r2SCAN gives W at the (21$\bar{3}$1) twin interface of hcp Ru (solute swapped for a Ru atom 2.4 Å from the plane of the boundary, one per 0.93 nm² of boundary area) (remark: this method missed its lab check) a segregation energy from a substitutional site in bulk Ru (negative if bound) of -0.14 eV.